formula, symmetry, case, functional, result
TiF3, -, "free-standing 2D crystal, +1% biaxial strain in its plane", DFT-r2SCAN, largest atomic spin magnetic moment 0.910 Bohr magnetons; total energy per atom referenced to zero strain 0.414 meV atom⁻¹; mean in-plane stress (σ_xx + σ_yy)/2 (negative in compression) 0.599 N/m
LiMoP2O8, No. 14, -4.5% uniaxial strain along [100], DFT (LDA), largest atomic spin magnetic moment 0.769 Bohr magnetons
GdFe6Ag2Sn4, No. 191, -, PBE+U, largest atomic spin magnetic moment 7.040 Bohr magnetons
SrPbCrNbO6, No. 216, -, PBE+U, largest atomic spin magnetic moment 2.619 Bohr magnetons